Formula; Symmetry; Case; Theory; Remark; Result
cubic boron monoarsenide; #216; Be_{B}, defect charge -1, concentration 1e20 cm⁻³, carrier-phonon scattering not included; PBEsol (partly with r2SCAN force constants) + T-matrix and Boltzmann transport; the same calculation in r2SCAN missed its lab check on dopants that give free carriers; "lattice thermal conductivity at 300 K (with only the defect's mass change) 1250 W/(m K); lattice thermal conductivity at 300 K (with only the defect's force-constant change) 284 W/(m K)"
Ga-doped wurtzite Al0.75Sc0.25N with Ga on 16.7% of cation sites; -; (0001) film, in-plane biaxial strain 0%, a single quasi-random Al28Sc12Ga8N48 configuration; r2SCAN+rVV10; -; "mean Bader charge of Al 2.49 e; mean Bader charge of Ga 1.65 e; mean Bader charge of Sc 1.89 e; mean Bader charge of N -2.20 e"
W(CO)6 adsorbed on bare NiAl(110); -; coverage 1.08 per nm², intact; vdW-DF2; "the same calculation in r2SCAN+rVV10 missed its lab check; at best metastable, as a reacted form is lower in r2SCAN+rVV10"; adsorption energy (negative if bound) 0.82 eV
methylated amorphous SiO2 (a model of SiOCH), with 2.8 Si-CH3 and 1.4 OH per nm², carrying the product of Ru(chd)(CO)3 → Ru(chd)(CO)2* + CO; -; H2 adsorbed, 1.45 nm² periodic slab model; HSE06-D3(BJ)//r2SCAN+rVV10; "not checked against measurements; one patch of a glass that a learned potential made; the slab may have a lower form"; molecular adsorption energy (negative if bound) -0.10 eV
CO2* → CO* + O* on Rh(211) precovered with 15.0 O/nm²; -; periodic surface cell of 1.07 square nanometres; harmonic transition-state theory on RPBE//rev-vdW-DF2; "the barrier may be too high, as the path starts above the reactants' lowest state; the layer rearranges into a higher form than its reference, and a lower one may exist; the search may have missed a lower arrangement of the layer"; log10 of the reaction probability per collision from the gas (300 °C, if the layer doesn't block it) -32.4
a free-standing (001) film of 6 cation layers cut from polar orthorhombic (Pca21) HfO2; -; polar axis c, 1×2 cell, with 2 × (OH⁻ added on the positive face and H⁺ added on the negative face), doped with 1 Ce for Hf per 52 Å² cell, dopants in the middle layers; LDA on r2SCAN+rVV10 geometries; "not checked against measurements; includes a lasting rearrangement of the host"; solution energy (taking up fluorite CeO2 and giving off monoclinic HfO2) 0.407 eV per Ce
electron-impact dissociative attachment of VF5 gas forming VF4 and F⁻; -; -; B2GP-PLYP-D3(BJ)//ωB97X-D3(BJ); "not checked against measurements; a structure keeps a stray imaginary mode"; thermochemical threshold energy at 0 K -0.50 eV
the gas-phase dissociative electron attachment e⁻ + MoCpMe2 → MoCpMe⁻ + CH3; -; -; B2GP-PLYP-D3(BJ)//ωB97X-D3(BJ); "not checked against measurements; a ground state's spin is unsure"; thermochemical threshold energy at 0 K 1.59 eV
L12 Al3Sc(111) / about 5 Å of melt-quenched TiN / L12 Al3Sc(111) junction; -; lowest-E of 3 small samples, bottom → top, close-packed rows ∥, leads aligned; r2SCAN meta-GGA; "a learned potential made the glass; the film has reacted with the leads"; "net Bader charge per area of the lower Al3Sc 3.2 e/nm²; net Bader charge per area of the TiN -14.5 e/nm²; net Bader charge per area of the upper Al3Sc 11.3 e/nm²"
vacancy-compensated Ca-doped HfO2 (monoclinic, P21/c) with 3.12% Ca on cation sites and 1.56% vacancies on O sites; -; in-plane lattice fixed to the polar phase's (001) plane at +3% biaxial strain, most stable orientation of this phase, one Hf31CaO63 special quasirandom structure; r2SCAN+rVV10; -; "density 9.768 g/cm³; effective polar phonon frequency 334 cm-1"
Cl-covered Si(001)-2×1; -; "reaction Si2H6(g) + Cl* → SiH3* + SiH3Cl(g) (exchange with a surface group; the two bonds swap partners) at a surface Ge atom next to Ge, 2.36 nm² cell"; r2SCAN+rVV10; "not checked against measurements; includes a rearrangement after desorption"; desorption energy of the gaseous product -0.13 eV
pair of neutral Na and Ti atoms in vacuum; -; lowest state identified, atoms colliding head-on, vs. initial relative kinetic energy; scalar-relativistic PBE0; not checked against measurements; "distance of closest approach (at 1 eV) 2.033 Å; distance of closest approach (at 3 eV) 1.752 Å; distance of closest approach (at 10 eV) 1.431 Å; distance of closest approach (at 30 eV) 1.166 Å; distance of closest approach (at 100 eV) 0.860 Å; distance of closest approach (at 300 eV) 0.607 Å"
single gas-phase pair of neutral Cr atoms; -; lowest-energy state found, with respect to the isolated atoms; scalar-relativistic ωB97M-V; not checked against measurements; interaction energy (1.8 Å apart) 0.106 eV
a free-standing (110) film of 2 cation layers cut from rutile (P42/mnm) GeO2; -; bare; r2SCAN+rVV10; not checked against measurements; "surface energy (mean of both faces) 1.21 J/m²; energy relative to the bulk rutile (P42/mnm) phase 678.1 meV per cation; magnitude of the difference between its faces' vacuum levels 0.00 eV"
gas-phase reaction In(NMe2)3 + NH3 → In(NH2)(NMe2)2 + HNMe2; -; -; CCSD(T)//PBE0-D3(BJ); not checked against measurements; reaction enthalpy at 298 K -3.6 kJ/mol
amorphous InGaZnO4 generated with a cooling rate of 270 K/ps; -; "O atom (neighbours Ga at 1.89 Å (which has 5 O), Zn at 2.20 Å (4 O), In at 2.20 Å (6 O), In at 2.21 Å (5 O), Zn at 2.47 Å (4 O); 2.78 Å from the defect) at an O vacancy holding one H (charge +1; as H on metal; the missing O was bonded to 2 In and 2 Zn; nearest metals Zn at 1.7 Å, Zn at 2.0 Å, In at 2.1 Å, In at 3.0 Å and In at 3.5 Å)"; HSE06 ΔSCF on r2SCAN geometries; "not checked against measurements; a learned potential made the glass; without the cell's charged background, about 0.2 eV higher per unit of positive charge"; core-level O 1s binding-energy shift (relative to its element's mean in the defect-free film) 0.33 eV
Ir(111) surface with a 1/4 ML (2×2) oxygen overlayer in fcc hollow sites; -; "C atom (in C4O4W; bonded to O and W, and to Ir of the surface) of reacted W(CO)6 (split into C4O4W (on Ir and O) and 2 × CO (on Ir)), surface coverage 0.98 nm⁻²"; r2SCAN ΔSCF on r2SCAN+rVV10 geometries; "its lab check passed, but had no case like this; other products may be lower"; core-level C 1s binding energy (from the Fermi level, calibrated to one measured line) 285.40 eV
surface-hydroxylated m-HfO2(-111) (2.3 OH_t and 2.3 OH_br per nm²); -; "O atom (bonded to H and C, and to Hf of the surface; donating an H bond to O) of intact adsorbed BuOH, surface coverage 0.76 nm⁻²"; r2SCAN on r2SCAN+rVV10 geometries; -; "Bader charge of O (ground state) -1.27 e; Bader charge of O (with the core hole, counting its charge) -0.77 e; adsorbate's gain of Bader electrons with the core hole (which overstates the charge transfer) 0.18"
amorphous In-Ga-Zn oxide (In:Ga:Zn = 5:1:3); -; "O atom (bonded to 2 In and 2 Zn; 3.29 Å from the defect) at an O vacancy (charge 0; the missing O was bonded to 1 Ga and 2 Zn; nearest metals Ga at 1.6 Å, Zn at 1.7 Å, Zn at 1.8 Å, In at 3.0 Å and Ga at 3.4 Å)"; LAK on r2SCAN geometries; "such values missed their lab check; a learned potential made the glass"; quadrupole coupling C_Q of ¹⁷O -1.51 MHz
gas-phase reaction CoI2 → CoI + I; -; -; ωB97M-V//PBE0-D3(BJ); "not checked against measurements; unsure, as CCSD(T) disagrees; spin-orbit coupling is treated only roughly"; reaction enthalpy at 298 K 261.8 kJ/mol
elementary step *ZnCl + *H → *Zn + *HCl over Co(0001); -; -; r2SCAN+rVV10//rev-vdW-DF2; "the same calculation in rev-vdW-DF2 missed its lab check; probably too high; only an estimate, as no saddle converged"; activation barrier from the separately adsorbed reactants 2.05 eV
P63mc ZnO containing 1.2×10²¹ cm⁻³ of In_Zn substitutional defects (2.78% of Zn sites); -; neutral dopants arranged periodically, cell fixed to the undoped r2SCAN cell; r2SCAN meta-GGA; not checked against measurements; change from spin-orbit coupling in the Fermi level's depth in the band (undoped host with as many electrons in rigid bands) 0.001 eV
gaseous ZrOI2⁺; -; doublet, cation of: diiodooxozirconium; ωB97X-D3(BJ); -; "Hirshfeld charge on the Zr atom 0.98 e; Hirshfeld charge on the O atom -0.35 e; Hirshfeld charge on each I atom 0.19 e; Hirshfeld spin population on the Zr atom 0.01; Hirshfeld spin population on the O atom 0.00; Hirshfeld spin population on each I atom 0.49"
adsorbed CHC(C)O on Mo(321); -; -; optB88-vdW//rev-vdW-DF2; the same calculation in rev-vdW-DF2 missed its lab check; formation energy (against CH4(g), H2O(g) and H2(g)) 2.06 eV